Computed values

Calculations on HfCo₂Cu (P4/mmm) (on the lattice of HfRh2Cu) with DFT-r2SCAN yield an average nearest-neighbor distance ⟨dNN⟩ of 2.703 Å and a Co-site bond length averaged over the 12 nearest neighbours of 2.748 Å.

With DFT-r2SCAN, we obtain for beta-silicon nitride (-2.25% uniaxial strain along [11-20], other dimensions held) an average nearest-neighbor distance ⟨dNN⟩ of 1.716 Å, a shortest N nearest-neighbour distance of 1.712 Å and a longest N bond length in the first coordination shell of 1.731 Å.

With DFT-r2SCAN, we obtain for Ga₄SiGe₃O₁₄ (R3̄m) (on the lattice of In4SiGe3O14) an average nearest-neighbor distance ⟨dNN⟩ of 1.922 Å and a mean first-shell distance ⟨R⟩ for the Ga site of 2.281 Å.

Calculations on RbAlC₂O₆ (R3̄) (on the lattice of KAlC2O6) with DFT-r2SCAN yield an average nearest-neighbor distance ⟨dNN⟩ of 1.488 Å and a Rb-site bond length averaged over the 6 nearest neighbours of 2.744 Å.